Computed values

ωB97M-V//ωB97X-D3(BJ) gives gaseous Ru(NMe2)2 (name: bis(dimethylamido)ruthenium) (remark: a ground state's spin is unsure) an energy of the optimised anion relative to the vertically formed anion of -0.24 eV. ωB97M-V//ωB97X-D3(BJ) predicts that gaseous Co(iPr-amd) (name: (N,N'-diisopropylacetamidinato)cobalt) (remark: a ground state's spin is unsure) has an energy of the optimised anion relative to the vertically formed anion of -0.11 eV. ωB97M-V//ωB97X-D3(BJ) predicts that gaseous MgO (name: magnesium monoxide) (remark: spin-contaminated; not a one-electron transition, so may not be a spectrum's first strong band) has an energy of the optimised anion relative to the vertically formed anion of -0.05 eV. ωB97M-V//ωB97X-D3(BJ) gives gaseous CoCl2(PMe3) (name: dichloro(trimethylphosphine)cobalt) an energy of the optimised anion relative to the vertically formed anion of -0.23 eV. ωB97M-V//ωB97X-D3(BJ) predicts that gaseous InCl2(NEt2) (name: dichloro(diethylamido)indium) has an energy of the optimised anion relative to the vertically formed anion of -1.45 eV. ωB97M-V//ωB97X-D3(BJ) predicts that gaseous MoOS2 (name: oxodisulfidomolybdenum) has an energy of the optimised anion relative to the vertically formed anion of -0.36 eV. ωB97M-V//ωB97X-D3(BJ) gives gaseous MnO3Cl (name: chlorotrioxomanganese) an energy of the optimised anion relative to the vertically formed anion of -0.26 eV. ωB97M-V//ωB97X-D3(BJ) gives gaseous Co(allyl) (name: (allyl)cobalt) (remark: a ground state's spin is unsure) an energy of the optimised anion relative to the vertically formed anion of -0.03 eV. ωB97M-V//ωB97X-D3(BJ) gives gaseous AsI2 (name: arsenic diiodide) (remark: a ground state's spin is unsure) an energy of the optimised anion relative to the vertically formed anion of -0.16 eV. ωB97M-V//ωB97X-D3(BJ) predicts that gaseous TaCl3(NH2) (name: amidotrichlorotantalum) (remark: spin-contaminated) has an energy of the optimised anion relative to the vertically formed anion of -0.68 eV. ωB97M-V//ωB97X-D3(BJ) predicts that gaseous SnCl2(OtBu) (name: (tert-butoxo)dichlorotin) has an energy of the optimised anion relative to the vertically formed anion of -0.86 eV. ωB97M-V//ωB97X-D3(BJ) predicts that gaseous Ta(OEt) (name: ethoxotantalum) has an energy of the optimised anion relative to the vertically formed anion of -0.24 eV. ωB97M-V//ωB97X-D3(BJ) gives gaseous TiCl3(OSiH3) (name: trichloro(siloxo)titanium) an energy of the optimised anion relative to the vertically formed anion of -0.72 eV. ωB97M-V//ωB97X-D3(BJ) gives gaseous TaFCl3 (name: trichlorofluorotantalum) (remark: spin-contaminated) an energy of the optimised anion relative to the vertically formed anion of -0.67 eV. ωB97M-V//ωB97X-D3(BJ) gives gaseous Hf(NCO) (name: (isocyanato)hafnium) an energy of the optimised anion relative to the vertically formed anion of -0.10 eV. ωB97M-V//ωB97X-D3(BJ) gives gaseous TiFCl (name: chlorofluorotitanium) (remark: a ground state's spin is unsure) an energy of the optimised anion relative to the vertically formed anion of -0.10 eV. ωB97M-V//ωB97X-D3(BJ) predicts that gaseous Rh(C2H4) (name: (ethylene)rhodium) (remark: spin-contaminated) has an energy of the optimised anion relative to the vertically formed anion of -0.01 eV. ωB97M-V//ωB97X-D3(BJ) predicts that gaseous Ti(CH2SiMe3)Cl3 (name: trichloro(trimethylsilylmethyl)titanium) has an energy of the optimised anion relative to the vertically formed anion of -0.58 eV. ωB97M-V//ωB97X-D3(BJ) predicts that gaseous NbMe (name: methylniobium) (remark: a ground state's spin is unsure) has an energy of the optimised anion relative to the vertically formed anion of 0.00 eV. ωB97M-V//ωB97X-D3(BJ) gives gaseous TiF2(NH3) (name: amminedifluorotitanium) (remark: spin-contaminated) an energy of the optimised anion relative to the vertically formed anion of -0.04 eV. ωB97M-V//ωB97X-D3(BJ) predicts that gaseous GeCl2(NEt2) (name: dichloro(diethylamido)germanium) has an energy of the optimised anion relative to the vertically formed anion of -0.90 eV. ωB97M-V//ωB97X-D3(BJ) gives gaseous MoCl(NCMe) (name: (acetonitrile)chloromolybdenum) (remark: a ground state's spin is unsure; spin-contaminated) an energy of the optimised anion relative to the vertically formed anion of -0.30 eV. ωB97M-V//ωB97X-D3(BJ) gives gaseous NiCl (name: nickel monochloride) (remark: an electronic state is unsure; a ground state's spin is unsure; not a one-electron transition, so may not be a spectrum's first strong band) an energy of the optimised anion relative to the vertically formed anion of -0.05 eV. ωB97M-V//ωB97X-D3(BJ) predicts that gaseous Ta(NtBu)H2 (name: (tert-butylimido)dihydridotantalum) (remark: a ground state's spin is unsure; spin-contaminated) has an energy of the optimised anion relative to the vertically formed anion of -0.23 eV.